Crystal  Symmetry  Case  Method  Remark  Result
W$_2$MoReSeS$_7$  -  two-dimensional (2D) nanosheet  DFT (PBEsol)  doubtful  work function 3.93 eV
tantalum molybdenum oxide Ta$_2$Mo$_2$O$_{11}$  R$\bar{3}$m, no. 166  two-dimensional (2D) nanosheet, layer count 1  DFT (PBE)  -  ionization energy 8.63 eV
ThGaSi  I-4m2  -  r2SCAN+D3(BJ)-ATM  -  volume 21.2 Å³/atom
manganite (HMnO$_2$)  -  N$_\text{O}$ (3-fold site), 1 out of 16  r2SCAN meta-GGA  -  net spin moment of the cell 1 μB; largest spin moment on one atom 3.238 μB